Computed values

| Formula | System | Theory | Shortest Pt–C distance [Å] | r(Pt-O) [Å] |
|---|---|---|---|---|
| gaseous PtMe3(OH)⁻ | doublet, in loosely held pieces, anion of: hydroxotrimethylplatinum | ωB97X-D3(BJ) | 2.053 | 1.986 |